| formula | case | functional | remark | out-of-plane electric field in the film (negative if it opposes the polarization) [MV/cm] |
|---|---|---|---|---|
| short-circuited RhAl(001)/Ga0.67Sc0.33N(0001)/RhAl(001) capacitor with a wurtzite film and Al-terminated electrodes | 8 cation monolayers, alloy ordered with zigzag chains of the minor cation, misfit taken up by straining the CsCl-type RhAl, atomically abrupt interfaces, no domain walls | RPBE on r2SCAN+rVV10 geometries | not checked against measurements | 6.3 |
| a shorted capacitor of wurtzite ZnO (0001) between W-ended WN(0001) electrodes | 8 cation planes thick, NiAs-type WN strained to fit the film, single domain | r2SCAN+rVV10 | not checked against measurements; an interface reacted; carriers spilled into the film in r2SCAN+rVV10, so barriers and fields reflect a pinned band edge, not the interface | -8.1 |
| short-circuited Mo(110)/Pca2_1-Hf0.5Zr0.5O2(001)/Mo(110) heterostructure | 8-cation-layer monodomain film, cation-ordered, sharp interfaces, bcc Mo electrodes strained to the film lattice, 1/2 excess N per terminal cation at the top interface, P referenced to cubic fluorite and directed toward the top electrode | TASK on r2SCAN+rVV10 geometries | not checked against measurements | 0.8 |
| short-circuited Ru(0001)/Pca2_1-HfO2(111)/Ru(0001) heterostructure | 6 cation planes thick, hcp Ru strained to fit the film, abrupt single-domain model, polarization counted from cubic fluorite, with 1/2 F added for each outermost cation at its top interface, polarized away from the top interface | PBEsol on r2SCAN+rVV10 geometries | not checked against measurements | -1.6 |
| (0001)-oriented wurtzite-type Al0.75Y0.25N between Zr-terminated ZrB2(0001) electrodes at zero bias | 8 cation monolayers, alloy ordered with zigzag chains of the minor cation, misfit taken up by straining the AlB2-type ZrB2, atomically abrupt interfaces, no domain walls | RPBE on r2SCAN+rVV10 geometries | not checked against measurements; the electrode is strained by up to 5.6%; carriers spilled into the film in r2SCAN+rVV10, so barriers and fields reflect a pinned band edge, not the interface | 11.1 |
| shorted capacitor of tetragonal (P4mm) BaTiO3 (001) on SrO-ended SrRuO3(001) and under Pd(001) | 17 cation planes, TiO2-terminated, cubic perovskite SrRuO3 and fcc Pd electrodes strained to the film, abrupt single-domain model, P down, away from the top interface | LDA on r2SCAN+rVV10 geometries | not checked against measurements; sensitive to spin; a band edge is near the Fermi level in r2SCAN+rVV10, so carriers may spill into the film | -1.2 |
| short-circuited HfN(111)/ZnO(0001)/HfN(111) capacitor with a wurtzite film and N-terminated electrodes | single-domain film of 8 cation layers, sharp interfaces, rocksalt HfN electrodes strained to the film lattice | r2SCAN+rVV10 | not checked against measurements; an electrode reconstructed; sensitive to the k-mesh; carriers spilled into the film in r2SCAN+rVV10, so barriers and fields reflect a pinned band edge, not the interface | 5.1 |
| polar o-phase (Pca21) Hf0.5Zr0.5O2 (111) layer between two grounded Rh (111) contacts | 6 cation planes thick, ordered alloy, fcc Rh strained to fit the film, abrupt single-domain model, polarization counted from cubic fluorite, with 1/2 F added for each outermost cation at its top interface, polarized toward the top interface | RPBE on r2SCAN+rVV10 geometries | not checked against measurements; rough, as the potential in the film isn't linear; the film became distorted at an interface | 1.6 |
| ferroelectric Pca2_1 HfO2(001) film sandwiched between Ti-terminated TiN(111) electrodes under short-circuit conditions | 8 cation planes thick, rock-salt TiN strained to fit the film, abrupt single-domain model, polarization counted from cubic fluorite, with 1 O removed for each outermost cation at its top interface, polarized away from the top interface | PBEsol on r2SCAN+rVV10 geometries | not checked against measurements | 0.1 |
| a shorted capacitor of wurtzite Ga0.67Sc0.33N (0001) between N-ended ZrN(111) electrodes | 8 cation planes thick, ordered alloy with zigzag chains of the rarer cation, rock-salt ZrN strained to fit the film, abrupt single-domain model | LDA on r2SCAN+rVV10 geometries | not checked against measurements; an electrode reconstructed | -7.9 |
| ferroelectric Pca2_1 Hf0.5Zr0.5O2(001) film sandwiched between O-terminated IrO2(100) electrodes under short-circuit conditions | 8 cation planes thick, ordered alloy, rutile IrO2 strained to fit the film, abrupt single-domain model, polarization counted from cubic fluorite, with 1/2 O removed for each outermost cation at its top interface, polarized away from the top interface | LDA on r2SCAN+rVV10 geometries | not checked against measurements | -5.2 |
| polar o-phase (Pca21) Hf0.5Zr0.5O2 (111) layer between two grounded Pt (111) contacts | 6 cation planes thick, ordered alloy, fcc Pt strained to fit the film, abrupt single-domain model, polarization counted from cubic fluorite, with Al in place of all the outermost cations and 1/2 O removed for each outermost cation at its top interface, polarized toward the top interface | r2SCAN+rVV10 | not checked against measurements; an electrode reconstructed | 3.2 |
| short-circuited Ru(0001)/Pca2_1-Hf0.5Zr0.5O2(111)/Ru(0001) heterostructure | 6 cation planes thick, ordered alloy, hcp Ru strained to fit the film, abrupt single-domain model, polarization counted from cubic fluorite, with Sc in place of all the outermost cations and 1/2 O removed for each outermost cation at its top interface, polarized toward the top interface | r2SCAN+rVV10 | not checked against measurements | 2.2 |
| short-circuited TiN(111)/Al0.67Sc0.33N(0001)/TiN(111) capacitor with a wurtzite film and Ti-terminated electrodes | 8 cation planes thick, ordered alloy with zigzag chains of the rarer cation, rock-salt TiN strained to fit the film, single domain, with In in place of all the outermost cations at its top interface, polarized away from the top interface | r2SCAN+rVV10 | not checked against measurements; the electrode is strained by up to 5.6%; an interface reacted | -1.6 |